bond scission of adsorbed COOH that gives CO2* and H* on molybdenum (111)
functional: rev-vdW-DF2
O-H distance in the transition state (breaking bond): 1.24 Å
magnitude of the transition state's imaginary frequency (rigid slab): 1348 cm-1
net Bader charge on the adsorbate in the transition state: -1.15 e
zero-point correction to the forward barrier: -0.20 eV

formation of CH3O* and H* from CH3OH* on the Ru(0001) slab with EtCp preadsorbed at a surface density of 1.9 nm⁻², periodic surface cell of 1.59 square nanometres
functional: rev-vdW-DF2
O-H distance in the transition state (breaking bond): 1.40 Å
magnitude of the transition state's imaginary frequency (rigid slab): 1127 cm-1
net Bader charge on the adsorbate in the transition state: -0.40 e
zero-point correction to the forward barrier: -0.21 eV

CH3CH2OH* + Cl* → CH3CH2O* + HCl* step on the (111) surface of Ir
functional: rev-vdW-DF2
O-H distance in the transition state (breaking bond): 2.39 Å
H-Cl distance in the transition state (forming bond): 1.31 Å
magnitude of the transition state's imaginary frequency (rigid slab): 219 cm-1
net Bader charge on the adsorbate in the transition state: -0.39 e
zero-point correction to the forward barrier: -0.16 eV

H2O* + Cl* → HCl* + OH* step on the (111) surface of Cu
functional: rev-vdW-DF2
O-H distance in the transition state (breaking bond): 2.22 Å
H-Cl distance in the transition state (forming bond): 1.31 Å
magnitude of the transition state's imaginary frequency (rigid slab): 199 cm-1
net Bader charge on the adsorbate in the transition state: -0.63 e
zero-point correction to the forward barrier: -0.12 eV

H2O* + F* → HF* + OH* step on the (110) surface of W
functional: rev-vdW-DF2
O-H distance in the transition state (breaking bond): 2.06 Å
H-F distance in the transition state (forming bond): 0.96 Å
magnitude of the transition state's imaginary frequency (rigid slab): 363 cm-1
net Bader charge on the adsorbate in the transition state: -0.72 e
zero-point correction to the forward barrier: -0.06 eV

the reaction CH2OH* → HCHO* + H* on Ni/Si-terminated NiSi(111)
functional: rev-vdW-DF2
O-H distance in the transition state (breaking bond): 1.30 Å
magnitude of the transition state's imaginary frequency (rigid slab): 1233 cm-1
net Bader charge on the adsorbate in the transition state: -1.11 e
zero-point correction to the forward barrier: -0.19 eV